Calculated properties

| Formula | Space group | Functional | Result |
|---|---|---|---|
| PbSi$_{4}$C$_{5}$ | I$\bar{4}$, tetragonal | GFN1-xTB (tight binding) | bulk modulus 185 GPa |
| TiTaC$_{2}$ | P4/mmm, tetragonal | revPBE | energy of formation -0.9 eV/atom |